Simulation summary

Crystal & Space group & Case & Theory & Remark & Substitution energy E$_{sub}$ [eV] \\
\hline
CdZnTe$_{2}$ (cadmium zinc telluride) & R3m & Sb atom occupying a Cd lattice site ($\mathrm{Sb_{Cd}}$), sublattice concentration 1/7 & DFT (PBEsol) & doubtful: it includes the strain energy of another functional's geometry & 2.32 \\
β-HGaO2 & Pmn21 & Mg substituting for Ga, 1 in 8 & PBEsol+D3 & doubtful: it includes the strain energy of another functional's geometry & 0.47 \\
Ge3Si7 & Cm & Ga substituting for Si (site 2 of 7), 1 in 21 & DFT-LDA & - & 0.32 \\
TiReSi (titanium rhenium silicide) & P31m & vanadium atom occupying a Re lattice site, sublattice concentration 1/9 & DFT (PBEsol) & - & 0.53 \\
WSiC2 & P3m1 & As substituting for C (next to 4 Si), under -0.5% of biaxial strain in the (0001) plane (on the ordered crystal's own axes), 1 in 16 & DFT (PBEsol) & - & 2.24 \\
CaF2-type nickel disilicide & - & Co atom occupying a Ni lattice site ($\mathrm{Co_{Ni}}$), sublattice concentration 1/16 & DFT-LDA & doubtful: it includes the strain energy of another functional's geometry & -0.70 \\
Al$_{4}$Se$_{3}$S & P3m1 & Sn atom occupying an Al lattice site ($\mathrm{Sn_{Al}}$) (site 2 of 4), sublattice concentration 1/16 & PBE+D3(BJ) & doubtful & 1.60 \\
CdZnSeTe & P1 & Ga atom occupying a Zn lattice site ($\mathrm{Ga_{Zn}}$) (next to 1 Se and 3 Te), sublattice concentration 1/6 & DFT (PBE) & doubtful: it includes the strain energy of another functional's geometry & 0.77 \\
HfTiSe4 & P-3m1 & Bi substituting for Se (next to 3 Ti), 1 in 16 & r2SCAN+rVV10 & doubtful: it includes the strain energy of another functional's geometry & 2.16 \\
Sr$_{3}$ZrTi$_{2}$O$_{9}$ (strontium zirconium titanium oxide) & P$\bar{3}$ & Nb atom occupying a Ti lattice site ($\mathrm{Nb_{Ti}}$), sublattice concentration 1/6 & SevenNet-l3i5 (machine-learned potential) & - & 1.55 \\
Si$_{2}$C$_{3}$ & I$\bar{4}$m2 & B atom occupying a C lattice site ($\mathrm{B_{C}}$) (site 4 of 4), sublattice concentration 1/30 & DFT (PBE) & doubtful & 2.44 \\
CuAu-ordered copper gallium diselenide & - & Si atom occupying a Ga lattice site ($\mathrm{Si_{Ga}}$), sublattice concentration 1/8 & PET-OMAD-S (machine-learned potential) & - & 1.25 \\